Task: estimate the r²SCAN result for V_O–N complex near the a-ZrO2/a-SiO2 interface (d_int = 1.2 Å (in a-ZrO2, from interface #1)) (remark: one site in one model; a metastable level in HSE06; the defect moves or rebonds away from this site; includes a wider rearrangement of the stack; an unsure charge correction; the same calculation in HSE06 missed its lab check).
Answer: (+4/+3) charge transition level above the VBM of amorphous ZrO2 2.49 eV and (+3/+2) charge transition level above the VBM of amorphous ZrO2 1.49 eV